Simulation summary

β-Si3N4(0001) with 6.0 F and 6.0 NH per nm², surface N atom (bonded to 3 Si; 1.1 Å below the surface's top heavy atom; one of 3 alike) / PBEsol ΔSCF on r2SCAN+rVV10 geometries (remark: its lab check passed, but had no case like this) / N 1s core ionization energy (vacuum-level reference, calibrated using one measured peak): 402.91 eV / N 1s relative binding energy (substrate line set to zero): 0.11 eV
(101) face of alpha-cristobalite SiO2 carrying 4.9 hydroxyls per square nanometre as single silanols, N atom (in C9H27N3Sn; bonded to 2 C and Sn) of reacted Sn(iPr)(NMe2)3 (turned into C9H27N3Sn (with H2 from the slab, on O)), 0.61 nm⁻² coverage / HSE06 ΔSCF on r2SCAN+rVV10 geometries (remark: its lab check passed, but had no case like this; other products may be lower) / N 1s binding energy (referenced to the vacuum level of the adsorbate-free surface, calibrated to one measured line): 404.04 eV